a mean-field microkinetic model on rev-vdW-DF2 (worse than guessing on published processes) gives thermal ALD of Mo on Mo(110) from MoF5, then HCOOH (doses: 10 Pa for 2 s then 100 Pa for 10 s, with 5 s purges) (remark: this model missed its lab check; saturation is unsure, as dense layers rebuild the surface; by-products leave only because the model's crowding weakens their binding; self-limited growth; the outcome rests on a by-product's vapour pressure, which is very unsure) a net Mo growth per cycle (100 °C) of 0.54 atoms/nm².
a mean-field microkinetic model on optB88-vdW//rev-vdW-DF2 (worse than guessing on published processes) gives thermal ALD of Mo3Si on Si-terminated Mo3Si(110) from MoBr4, then SiH2I2 (doses: 10 Pa for 2 s then 100 Pa for 10 s, with 5 s purges) (remark: this model missed its lab check; growth from the precursor alone may be false; some by-products' volatility is assumed; self-limited growth, off the film's composition; the amount may depend on the film's assumed reach) a net Mo growth per cycle (200 °C) of 10 atoms/nm², a net Si growth per cycle (200 °C) of 20 atoms/nm², a net Mo growth per cycle (300 °C) of 19 atoms/nm², a net Si growth per cycle (300 °C) of 37 atoms/nm², a net Mo growth per cycle (400 °C) of 19 atoms/nm² and a net Si growth per cycle (400 °C) of 37 atoms/nm².
a mean-field microkinetic model on r2SCAN+rVV10//rev-vdW-DF2 (worse than guessing on published processes) gives thermal ALD of MoSi2 on Si-terminated tetragonal MoSi2(112) from MoH2Cp2, then SiH3CH3 (doses: 10 Pa for 2 s then 100 Pa for 10 s, with 5 s purges) (remark: this model missed its lab check; growth from the precursor alone may be false; the model has no sink for the precursor's carbon, so any that stays limits growth; saturation is unsure, as dense layers rebuild the surface; no growth of MoSi2; that may be false, as this functional puts deposition too far uphill) a net Mo growth per cycle (100 °C) of 0.00 atoms/nm² and a net Si growth per cycle (100 °C) of 0.00 atoms/nm².